Relaxed structures from a DFT study of an O vacancy near the interface of Al2O3 on Si(001)

They can include metastable forms and reference structures, such as a clean host or a free molecule. Learned potentials proposed many of the starting structures, and made any amorphous part.

A periodic cell (Al54H4O92Si104, charge +1, net moment 1 μB), relaxed in r2SCAN:
254
Lattice="10.8885 0 0 0 10.8885 0 0.0498 0.3116 31.9149" pbc="T T T"
O 1.429 4.236 0.028
O 9.586 1.603 0.105
O 4.003 7.107 0.116
Si 6.027 10.419 0.486
Si 10.646 0.445 0.619
Si 8.332 2.596 0.614
Si 0.228 5.269 0.56
Si 5.091 5.95 0.56
Si 2.541 3.175 0.671
Si 7.742 8.748 0.659
Si 3.018 8.253 0.775
Si 1.363 6.943 1.84
Si 6.809 1.352 1.854
Si 1.413 1.52 1.909
Si 9.552 4.161 1.916
Si 6.796 6.975 1.866
Si 9.516 9.681 1.873
Si 4.087 4.329 1.964
Si 4.323 9.684 2.006
Si 2.827 0.156 3.221
Si 5.473 2.837 3.172
Si 8.194 5.592 3.19
Si 0.017 8.301 3.197
Si 8.203 0.139 3.321
Si 0.018 2.837 3.317
Si 2.701 5.638 3.319
Si 5.543 8.277 3.392
Si 4.122 1.534 4.613
Si 6.838 4.21 4.554
Si 9.542 6.955 4.589
Si 1.411 9.67 4.552
Si 9.558 1.494 4.674
Si 1.376 4.231 4.654
Si 4.098 6.954 4.675
Si 6.886 9.655 4.71
Si 0.061 0.121 5.966
Si 5.478 0.16 5.991
Si 2.755 2.871 5.99
Si 8.185 2.882 5.979
Si 0.011 5.602 5.982
Si 5.481 5.559 5.96
Si 2.739 8.332 5.984
Si 8.234 8.29 6.031
Si 1.395 1.494 7.346
Si 4.123 4.225 7.338
Si 9.547 4.237 7.348
Si 6.834 6.922 7.347
Si 1.388 6.961 7.347
Si 4.104 9.68 7.347
Si 6.84 1.518 7.359
Si 9.601 9.668 7.354
Si 2.746 0.136 8.717
Si 8.225 0.145 8.699
Si 0.019 2.857 8.699
Si 5.471 2.881 8.708
Si 2.767 5.59 8.692
Si 8.198 5.586 8.722
Si 0.048 8.321 8.722
Si 5.471 8.303 8.697
Si 4.112 1.507 10.046
Si 1.391 4.228 10.041
Si 6.856 9.665 10.048
Si 9.558 1.503 10.101
Si 6.84 4.225 10.08
Si 4.123 6.938 10.079
Si 9.557 6.978 10.062
Si 1.387 9.671 10.105
Si 5.512 0.174 11.377
Si 2.734 2.845 11.396
Si 0.033 5.611 11.383
Si 2.75 8.29 11.436
Si 8.199 8.317 11.449
Si 0.018 0.135 11.486
Si 8.167 2.853 11.456
Si 5.525 5.608 11.452
Si 4.15 4.173 12.704
Si 9.529 4.288 12.725
Si 4.171 9.684 12.687
Si 1.392 1.516 12.822
Si 1.367 6.931 12.799
Si 6.821 1.477 12.854
Si 6.89 6.963 12.867
Si 9.508 9.677 12.866
Si 2.812 5.517 14.02
Si 10.832 2.939 14.075
Si 5.512 8.417 14.117
Si 2.839 10.984 14.076
Si 5.438 2.858 14.178
Si 8.26 5.57 14.243
Si 10.86 8.274 14.187
Si 8.14 0.141 14.298
Si 4.132 6.971 15.28
Si 1.432 4.195 15.379
Si 1.42 9.669 15.392
Si 9.488 1.655 15.545
Si 4.088 1.469 15.569
Si 6.811 4.195 15.551
Si 9.577 6.941 15.709
Si 6.75 9.67 15.738
Si 0.458 0.611 16.437
Si 2.156 2.29 16.583
Si 2.655 8.133 16.64
Si 5.666 5.897 16.663
Si 0.504 5.808 16.77
Si 5.572 0.423 17.103
Si 7.938 2.731 17.053
Si 7.945 8.086 17.059
O 1.561 7.012 17.223
O 6.823 6.888 17.358
O 6.944 1.384 17.53
H 4.858 5.353 17.773
O 3.582 8.728 17.815
H 0.161 0.342 17.877
O 0.409 5.035 18.221
O 2.2 2.362 18.256
O 8.484 8.744 18.437
O 8.259 3.341 18.497
O 5.18 0.375 18.759
Al 1.076 3.639 19.24
Al 1.604 0.864 19.281
O 1.518 10.036 19.309
Al 7.007 0.902 19.403
Al 3.721 8.296 19.472
O 8.774 0.622 19.605
O 2.52 4.693 19.568
O 5.424 7.645 19.624
O 0.346 2.073 19.706
Al 1.171 6.066 19.722
O 5.457 4.706 19.843
O 7.938 5.635 19.861
Al 8.645 9.657 19.944
Al 6.279 6.189 19.992
O 2.255 7.486 20.044
Al 7.591 3.8 20.14
O 10.698 7.223 20.091
O 6.57 2.295 20.34
Al 4.424 0.221 20.432
Al 0.859 8.789 20.359
O 6.908 10.2 20.371
O 2.87 1.054 20.543
Al 9.815 1.629 20.612
Al 3.917 4.438 20.551
O 0.318 4.699 20.593
Al 9.126 6.663 20.69
O 4.279 9.415 20.739
O 10.173 9.635 20.823
Al 6.024 8.732 20.982
O 8.094 8.134 21.109
O 9.07 3.168 21.173
O 4.131 3.058 21.632
O 6.145 6.625 21.78
O 5.193 0.75 21.96
O 10.584 0.938 22.041
O 3.411 5.488 22.005
Al 2.824 1.929 22.071
Al 5.841 2.515 22.069
O 6.921 4.075 22.05
Al 10.427 4.458 22.129
O 1.383 9.226 22.133
O 9.093 5.735 22.241
O 1.516 3.13 22.391
Al 10.649 10.046 22.526
Al 4.682 6.439 22.722
O 6.246 9.155 22.752
O 7.358 1.693 22.917
Al 8.224 8.49 22.896
Al 6.671 10.956 22.899
Al 8.31 3.143 22.953
Al 2.174 4.657 22.985
O 0.713 5.604 23.079
Al 7.236 5.616 23.076
O 4.028 7.927 23.243
O 10.011 8.352 23.232
O 8.381 10.268 23.271
O 2.111 0.998 23.401
Al 0.424 1.841 23.434
Al 2.471 8.7 23.361
O 10.059 3.176 23.46
Al 10.902 6.999 23.941
O 5.266 2.731 23.989
O 5.503 5.577 23.985
O 7.688 7.208 23.995
Al 5.023 9.179 24.239
O 7.934 4.378 24.276
O 10.794 10.886 24.289
O 2.97 4.143 24.472
O 5.78 10.836 24.519
O 1.509 7.8 24.567
O 3.272 9.782 24.56
Al 4.76 4.222 24.709
Al 9.134 10.662 24.84
Al 2.222 0.285 25.033
Al 5.096 1.418 25.119
O 10.234 6.199 25.362
O 0.86 2.219 25.472
Al 8.85 5.084 25.545
O 3.398 1.522 25.648
O 5.694 8.288 25.645
Al 7.4 7.758 25.668
O 8.424 9.331 25.793
Al 2.389 3.126 25.898
O 8.864 1.219 25.975
Al 1.976 8.282 26.226
O 7.755 6.139 26.442
O 1.542 10.082 26.414
Al 10.241 2.357 26.506
O 9.927 4.081 26.543
O 4.531 4.333 26.489
O 5.936 2.005 26.578
O 1.868 4.84 26.711
O 3.467 7.398 26.776
Al 0.237 5.607 26.866
Al 3.469 5.672 27.138
Al 7.514 1.51 27.195
O 0.778 7.381 27.196
Al 5.169 8.102 27.41
Al 8.246 9.62 27.556
O 2.855 2.85 27.713
Al 4.82 2.866 27.722
O 7.203 8.233 27.699
Al 0.583 10.735 27.757
O 10 9.713 27.938
O 10.819 1.486 27.974
O 7.176 10.911 28.095
O 5.593 6.49 28.242
Al 7.558 6.537 28.173
O 8.122 2.629 28.292
O 4.753 9.462 28.34
Al 10.688 8.115 28.473
O 9.354 7.041 28.608
O 0.278 5.043 28.662
O 4.514 1.36 28.796
Al 1.841 4.178 28.758
O 3.281 5.246 28.895
Al 2.779 1.554 28.972
O 5.656 3.801 28.982
O 1.905 10.928 28.961
Al 5.54 10.775 29.094
O 8.034 5.198 29.264
Al 7.372 3.588 29.509
Al 4.978 5.374 29.481
Al 9.749 5.608 29.625
O 1.593 2.686 29.766
O 0.711 8.592 29.784
Al 10.797 1.994 29.854
Al 1.415 9.975 30.419
O 5.809 10.891 30.801
O 0.289 0.44 30.915
O 5.557 5.623 31.05
O 7.641 3.31 31.168
O 10.301 6.008 31.178
H 8.186 8.675 31.176
H 3.379 2.882 31.463
O 2.559 9.656 31.605

A periodic cell (Al54H4O92Si104, charge +2), relaxed in r2SCAN:
254
Lattice="10.8885 0 0 0 10.8885 0 0.0498 0.3116 31.9149" pbc="T T T"
O 4.167 7.055 0.051
Si 8.571 2.585 0.432
Si 5.233 5.901 0.546
Si 6.135 10.411 0.466
Si 2.62 3.221 0.625
Si 0.33 5.33 0.56
Si 3.188 8.25 0.612
Si 7.85 8.744 0.631
Si 10.85 0.37 0.72
Si 6.985 1.38 1.718
Si 1.502 7.005 1.767
Si 6.913 6.965 1.84
Si 1.55 1.562 1.935
Si 9.683 4.143 1.863
Si 4.182 4.327 1.945
Si 4.409 9.679 1.943
Si 9.581 9.685 1.896
Si 5.613 2.835 3.098
Si 8.301 5.568 3.147
Si 2.947 0.149 3.204
Si 0.137 8.313 3.166
Si 8.283 0.174 3.296
Si 0.108 2.84 3.314
Si 2.794 5.666 3.274
Si 5.622 8.271 3.343
Si 6.932 4.211 4.519
Si 9.649 6.949 4.54
Si 1.506 9.684 4.534
Si 4.256 1.537 4.564
Si 1.468 4.26 4.619
Si 4.187 6.96 4.648
Si 9.643 1.501 4.665
Si 6.953 9.668 4.662
Si 0.145 0.124 5.947
Si 2.856 2.877 5.933
Si 5.566 5.559 5.926
Si 5.564 0.159 5.972
Si 8.264 2.889 5.962
Si 0.097 5.609 5.961
Si 2.824 8.335 5.962
Si 8.318 8.293 5.969
Si 1.483 1.508 7.306
Si 6.916 1.521 7.34
Si 4.201 4.229 7.306
Si 9.622 4.249 7.326
Si 6.914 6.933 7.305
Si 1.465 6.97 7.326
Si 4.178 9.688 7.327
Si 9.672 9.667 7.32
Si 2.811 0.143 8.692
Si 8.294 0.141 8.673
Si 0.094 2.861 8.668
Si 5.535 2.881 8.685
Si 2.836 5.589 8.664
Si 8.263 5.595 8.694
Si 0.11 8.322 8.697
Si 5.543 8.304 8.667
Si 4.169 1.514 10.028
Si 1.454 4.234 10.018
Si 9.614 6.984 10.042
Si 6.917 9.668 10.025
Si 9.622 1.507 10.07
Si 6.898 4.233 10.053
Si 4.185 6.942 10.052
Si 1.442 9.68 10.079
Si 5.564 0.172 11.356
Si 2.784 2.848 11.38
Si 8.22 2.854 11.428
Si 0.084 5.609 11.361
Si 5.575 5.608 11.43
Si 2.8 8.291 11.408
Si 8.249 8.318 11.431
Si 0.066 0.138 11.463
Si 4.196 4.181 12.691
Si 9.574 4.289 12.704
Si 4.214 9.686 12.665
Si 1.428 1.522 12.802
Si 6.865 1.482 12.831
Si 1.411 6.934 12.775
Si 6.93 6.964 12.848
Si 9.549 9.686 12.846
Si 2.845 5.518 14.006
Si 2.872 10.987 14.049
Si 10.86 2.936 14.066
Si 5.542 8.41 14.102
Si 5.478 2.858 14.164
Si 8.294 5.567 14.222
Si 10.896 8.275 14.162
Si 8.171 0.144 14.282
Si 4.156 6.97 15.275
Si 1.458 4.199 15.367
Si 1.454 9.673 15.364
Si 4.096 1.48 15.546
Si 9.505 1.657 15.544
Si 6.846 4.197 15.542
Si 9.597 6.949 15.681
Si 6.765 9.679 15.719
Si 0.484 0.611 16.41
Si 2.171 2.296 16.584
Si 2.671 8.136 16.628
Si 0.517 5.816 16.743
Si 5.683 5.887 16.655
Si 7.948 8.083 17.029
Si 5.553 0.424 17.082
Si 7.94 2.722 17.062
O 1.571 7.019 17.195
O 6.826 6.897 17.329
O 6.91 1.395 17.52
H 0.188 0.316 17.846
H 4.9 5.327 17.777
O 3.566 8.724 17.832
O 0.405 5.043 18.194
O 2.195 2.357 18.263
O 8.466 8.716 18.424
O 8.246 3.3 18.532
O 5.142 0.384 18.747
Al 1.031 3.634 19.216
Al 1.558 0.853 19.267
O 1.454 10.026 19.317
Al 6.945 0.893 19.386
O 8.71 0.589 19.549
Al 3.667 8.272 19.485
O 0.283 2.071 19.641
O 2.453 4.688 19.617
Al 1.104 6.046 19.732
O 5.364 7.603 19.673
O 5.373 4.677 19.893
O 7.859 5.6 19.885
Al 8.574 9.636 19.915
Al 6.203 6.149 20.068
O 10.633 7.193 20.095
O 2.193 7.47 20.054
Al 7.541 3.775 20.157
Al 0.79 8.764 20.339
Al 4.377 0.216 20.423
O 6.535 2.267 20.371
O 6.85 10.186 20.354
Al 9.733 1.636 20.509
O 2.808 1.026 20.564
Al 3.836 4.42 20.604
O 0.208 4.678 20.554
Al 9.054 6.641 20.694
O 4.227 9.411 20.736
O 10.083 9.559 20.802
Al 5.969 8.736 20.981
O 7.992 8.099 21.118
O 9.012 3.138 21.2
O 4.083 3.026 21.651
O 10.503 0.86 21.895
O 6.072 6.553 21.851
O 5.14 0.731 21.972
Al 2.784 1.913 22.083
Al 5.785 2.497 22.098
O 6.866 4.038 22.103
Al 10.353 4.439 22.103
O 3.32 5.414 22.109
O 1.301 9.217 22.129
O 1.441 3.1 22.308
O 9.026 5.713 22.253
Al 10.54 9.992 22.485
Al 4.605 6.381 22.782
O 6.185 9.147 22.763
Al 8.141 8.469 22.904
Al 6.602 10.948 22.934
O 7.279 1.687 23.006
Al 8.259 3.121 22.998
Al 2.065 4.577 23.063
O 0.63 5.561 23.082
Al 7.158 5.582 23.122
Al 0.305 1.757 23.219
O 3.969 7.896 23.241
O 9.938 8.335 23.24
Al 2.407 8.662 23.329
O 8.329 10.262 23.26
O 2.004 1.082 23.477
O 10.039 3.11 23.463
Al 10.84 6.976 23.935
O 5.098 2.69 24.026
O 7.608 7.193 24.018
O 5.388 5.503 24.056
Al 4.951 9.158 24.229
O 10.721 10.976 24.23
O 7.913 4.368 24.318
O 3.203 9.787 24.488
O 5.688 10.824 24.548
O 2.744 3.999 24.608
O 1.458 7.774 24.555
Al 4.575 4.169 24.769
Al 9.075 10.712 24.835
Al 2.122 11.098 25.038
Al 4.923 1.373 25.143
O 10.196 6.201 25.371
Al 8.802 5.119 25.581
O 3.235 1.461 25.738
Al 7.338 7.798 25.68
O 5.614 8.283 25.65
O 8.367 9.362 25.764
O 8.779 1.178 26.061
Al 2.193 2.981 26.135
Al 1.9 8.272 26.226
O 0.697 1.884 26.415
O 1.465 10.053 26.395
O 4.47 4.365 26.548
O 7.735 6.202 26.482
O 5.77 1.983 26.596
O 9.902 4.15 26.607
O 3.395 7.386 26.811
O 1.781 4.792 26.862
Al 0.17 5.615 26.91
Al 7.353 1.491 27.113
Al 9.823 2.456 27.085
Al 3.383 5.661 27.192
O 0.705 7.374 27.184
Al 5.106 8.131 27.42
Al 8.236 9.707 27.526
Al 0.512 11.117 27.561
O 7.152 8.334 27.677
Al 4.764 2.904 27.778
O 10.012 9.864 27.824
O 2.881 2.896 27.868
O 8.126 2.777 27.972
O 7.13 10.972 28.128
Al 7.538 6.666 28.194
O 5.6 6.568 28.317
O 4.679 9.512 28.322
Al 10.671 8.288 28.384
O 10.35 1.487 28.54
O 9.299 7.261 28.67
O 0.19 5.089 28.766
O 4.506 1.396 28.915
O 5.723 3.833 28.95
Al 1.774 4.246 28.881
O 1.799 11.058 28.875
O 3.279 5.266 28.974
Al 2.775 1.602 29.084
Al 5.507 10.78 29.113
O 8.085 5.305 29.238
Al 7.458 3.682 29.343
Al 5.005 5.397 29.505
Al 9.744 5.859 29.679
O 0.734 8.533 29.735
O 1.489 2.707 29.852
Al 10.92 1.722 30.175
Al 1.571 9.875 30.262
O 5.893 10.852 30.79
O 8.055 3.201 30.87
O 5.689 5.51 31.059
O 0.551 11.129 31.084
H 8.32 8.688 31.153
O 10.31 6.092 31.252
O 2.86 9.548 31.299
H 3.433 2.913 31.398
O 9.987 1.93 31.778
O 1.564 4.602 31.881

A periodic cell (Al54H4O92Si104), relaxed in r2SCAN:
254
Lattice="10.8885 0 0 0 10.8885 0 0.0498 0.3116 31.9149" pbc="T T T"
O 1.446 4.249 0.009
O 3.942 7.121 0.123
O 9.393 1.518 0.242
Si 0.197 5.267 0.479
Si 5.032 5.96 0.55
Si 5.982 10.438 0.484
Si 10.567 0.453 0.606
Si 8.204 2.587 0.65
Si 2.521 3.174 0.692
Si 7.696 8.764 0.667
Si 2.947 8.267 0.769
Si 1.299 6.938 1.819
Si 6.714 1.355 1.91
Si 1.342 1.535 1.9
Si 9.499 4.178 1.86
Si 6.739 6.989 1.859
Si 9.475 9.68 1.886
Si 4.041 4.349 1.984
Si 4.264 9.698 1.992
Si 2.766 0.171 3.209
Si 5.4 2.85 3.207
Si 8.152 5.6 3.166
Si 10.854 8.291 3.196
Si 8.152 0.138 3.329
Si 10.846 2.865 3.295
Si 2.643 5.657 3.318
Si 5.488 8.295 3.383
Si 6.8 4.222 4.55
Si 1.364 9.673 4.543
Si 4.052 1.538 4.627
Si 1.32 4.241 4.648
Si 9.49 6.954 4.588
Si 9.512 1.51 4.663
Si 4.048 6.969 4.67
Si 6.836 9.659 4.714
Si 0.016 0.133 5.955
Si 5.429 0.168 5.992
Si 2.694 2.882 5.995
Si 8.144 2.893 5.978
Si 5.438 5.572 5.952
Si 10.852 5.609 5.984
Si 2.695 8.345 5.984
Si 8.187 8.293 6.03
Si 1.347 1.498 7.349
Si 4.082 4.234 7.331
Si 6.791 6.927 7.349
Si 1.347 6.969 7.344
Si 9.56 9.677 7.346
Si 6.798 1.526 7.356
Si 9.507 4.242 7.352
Si 4.063 9.687 7.352
Si 2.707 0.145 8.719
Si 8.188 0.153 8.696
Si 5.433 2.892 8.704
Si 10.867 2.863 8.705
Si 2.731 5.599 8.689
Si 8.16 5.593 8.723
Si 5.434 8.312 8.7
Si 10.899 8.332 8.718
Si 4.079 1.515 10.044
Si 1.359 4.234 10.04
Si 6.825 9.671 10.048
Si 9.523 1.506 10.104
Si 6.806 4.23 10.081
Si 4.09 6.943 10.081
Si 9.524 6.985 10.06
Si 1.353 9.677 10.106
Si 5.483 0.183 11.377
Si 2.706 2.853 11.396
Si 10.893 5.619 11.383
Si 2.721 8.297 11.437
Si 8.173 8.325 11.45
Si 10.878 0.142 11.489
Si 8.136 2.86 11.458
Si 5.497 5.615 11.454
Si 4.126 4.177 12.706
Si 9.506 4.293 12.726
Si 4.147 9.69 12.687
Si 1.37 1.521 12.823
Si 1.343 6.936 12.801
Si 6.796 1.482 12.856
Si 6.868 6.969 12.868
Si 9.486 9.681 12.87
Si 2.791 5.523 14.022
Si 10.815 2.946 14.075
Si 5.495 8.427 14.118
Si 2.821 10.99 14.08
Si 5.415 2.863 14.181
Si 8.241 5.576 14.247
Si 10.844 8.28 14.193
Si 8.12 0.147 14.299
Si 4.118 6.976 15.277
Si 1.419 4.195 15.383
Si 1.405 9.677 15.4
Si 9.475 1.659 15.542
Si 4.077 1.468 15.576
Si 6.792 4.198 15.553
Si 9.567 6.942 15.714
Si 6.738 9.675 15.743
Si 0.439 0.615 16.449
Si 2.147 2.289 16.59
Si 2.649 8.14 16.644
Si 5.652 5.905 16.662
Si 0.498 5.811 16.775
Si 5.571 0.427 17.115
Si 7.931 2.736 17.05
Si 7.941 8.093 17.062
O 1.555 7.018 17.223
O 6.817 6.892 17.346
O 6.945 1.386 17.534
H 4.838 5.371 17.772
O 3.591 8.728 17.811
H 0.136 0.338 17.884
O 0.418 5.037 18.223
O 2.22 2.365 18.26
O 8.487 8.751 18.436
O 8.267 3.358 18.483
O 5.186 0.371 18.767
Al 1.63 0.877 19.301
Al 1.092 3.65 19.252
O 1.54 10.051 19.305
Al 7.024 0.9 19.415
Al 3.752 8.301 19.471
O 8.793 0.624 19.609
O 2.541 4.702 19.561
O 5.456 7.661 19.608
O 0.36 2.082 19.697
Al 1.194 6.081 19.721
O 5.476 4.724 19.827
O 7.961 5.649 19.852
Al 6.302 6.202 19.992
O 2.28 7.498 20.034
Al 8.667 9.657 19.954
Al 7.615 3.81 20.14
O 10.723 7.238 20.08
O 6.587 2.306 20.328
Al 4.442 0.218 20.45
Al 0.89 8.802 20.366
O 6.926 10.197 20.373
Al 3.942 4.454 20.547
O 2.894 1.062 20.556
Al 9.837 1.633 20.618
O 0.341 4.72 20.596
Al 9.156 6.668 20.689
O 4.3 9.41 20.751
O 10.204 9.645 20.825
Al 6.05 8.723 21.002
O 8.13 8.142 21.113
O 9.092 3.173 21.155
O 4.162 3.072 21.623
O 6.161 6.657 21.771
O 5.224 0.756 21.96
O 10.63 0.948 22.033
O 6.948 4.089 22.037
O 3.439 5.516 21.985
Al 2.853 1.953 22.081
Al 5.872 2.523 22.069
Al 10.467 4.479 22.143
O 1.424 9.239 22.137
O 9.119 5.736 22.228
O 1.54 3.15 22.365
Al 10.682 10.057 22.534
Al 4.708 6.452 22.731
O 6.278 9.163 22.762
O 7.403 1.695 22.885
Al 8.345 3.152 22.939
Al 8.271 8.494 22.907
Al 6.706 10.961 22.898
Al 2.206 4.675 22.969
O 0.748 5.627 23.09
Al 7.274 5.623 23.085
O 10.057 8.353 23.235
O 4.063 7.936 23.278
O 8.421 10.274 23.255
O 2.15 1.014 23.404
Al 0.458 1.849 23.445
O 10.093 3.185 23.44
Al 2.512 8.735 23.385
O 5.328 2.726 23.97
O 5.543 5.572 23.97
Al 0.068 7.021 23.987
O 7.724 7.213 23.992
O 7.992 4.383 24.259
Al 5.076 9.185 24.273
O 10.816 10.902 24.275
O 3.038 4.106 24.395
O 5.829 10.848 24.522
O 1.55 7.845 24.592
O 3.324 9.817 24.578
Al 4.803 4.211 24.696
Al 9.16 10.678 24.835
Al 2.263 0.327 25.056
Al 5.125 1.426 25.112
O 0.895 2.241 25.43
O 10.268 6.235 25.399
Al 8.911 5.078 25.546
O 3.436 1.565 25.655
Al 7.469 7.735 25.691
O 5.772 8.299 25.674
O 8.461 9.342 25.776
Al 2.401 3.204 25.883
O 8.892 1.229 25.961
Al 2.041 8.323 26.256
O 7.743 6.078 26.397
O 1.57 10.127 26.413
Al 10.289 2.366 26.498
O 4.52 4.31 26.466
O 1.895 4.93 26.511
O 5.959 2.006 26.565
O 9.951 4.082 26.571
O 3.539 7.403 26.761
Al 0.272 5.671 26.95
Al 3.433 5.667 27.088
Al 7.53 1.491 27.179
O 0.902 7.434 27.267
Al 5.222 8.042 27.42
Al 8.3 9.609 27.547
Al 4.812 2.841 27.705
O 2.827 2.868 27.72
O 7.382 8.159 27.722
Al 0.559 10.715 27.768
O 10.854 1.492 27.948
O 10.032 9.626 27.962
Al 7.695 6.438 28.15
O 7.192 10.878 28.062
O 5.697 6.471 28.231
O 8.095 2.581 28.312
O 9.577 6.673 28.375
O 4.833 9.396 28.364
O 0.523 4.984 28.642
Al 10.706 7.994 28.559
O 4.487 1.3 28.724
Al 2.748 1.471 28.935
Al 1.989 4.105 28.918
O 3.35 5.252 28.856
O 5.648 3.756 28.977
O 1.871 10.84 28.978
Al 5.561 10.758 29.08
O 8.028 5.14 29.317
Al 5.048 5.367 29.439
Al 7.363 3.531 29.54
Al 9.864 5.149 29.605
Al 10.723 2.283 29.835
O 1.69 2.604 29.843
O 0.536 8.573 29.955
Al 1.278 9.995 30.468
O 5.793 10.923 30.796
O 0.201 0.5 30.926
O 5.497 5.627 31.051
O 10.329 5.981 31.063
O 7.455 3.233 31.22
H 8.138 8.69 31.187
H 3.411 2.878 31.532
O 2.479 9.677 31.615
